Computed values

wurtzite-stannite Ag2HgSnSe4 was studied in r2SCAN+rVV10, where its magnetic moment per atom equals 0.00 μ_B/atom.
Si3As4Te3 (R3m, no. 160) was studied in r2SCAN+rVV10, where its calculated E_gap equals 1.03 eV.